Calculated properties

We ran TASK on interstitial C near the interface of SiO2 on the polar faces of 4H-SiC (model 3) (0.9 Å into the amorphous SiO2 from interface 1, the Si face, (0001), of 4H-SiC against SiO2, bonded to 1 C + 1 H at charge +2, bonded to 1 C + 1 H + 1 Si at charge -2) (remark: one site in one model; the defect moves or rebonds away from this site; the same calculation in HSE06 missed its lab check) and found that its transition level above valence band of 4H-SiC (+2/+1) is 0.03 eV and its transition level above valence band of 4H-SiC (+1/0) is 0.34 eV.